Task: estimate the PBEsol on r2SCAN+rVV10 geometries result for a head-to-tail 90° (011) domain wall in Pca2_1 HfO₂ containing the La_Hf–V_O defect complex (a twin that exchanges b and c, by the operation (a,c,b), charge +1, defect at (0, 0, 0) and (0.25, -0.25, -0.25) of the non-polar parent's cell, 3-fold O site, one defect per 74 Å² of wall, wall moving with oxygen staying in its cation tetrahedron) (remark: not checked against measurements).
Answer: barrier for the same area of wall without the defect 0.079 eV

Q: What does r2SCAN on r2SCAN+rVV10 geometries give for La in place of Hf paired with a vacancy of O at the 180° domain wall on (010) in polar orthorhombic (Pca21) Hf0.5Zr0.5O2 (with the tetragonal pattern reversed and the polar layers in register, which is locally Pbca, cations ordered in planes that alternate along c, charge +1, defect at (0, 0, 0) and (-0.25, -0.25, 0.25) of the non-polar parent's cell, 3-fold O site, one defect per 53 Å² of wall, wall moving with oxygen crossing the cation plane) (remark: not checked against measurements)?
A: The barrier for the same area of wall without the defect is 0.774 eV.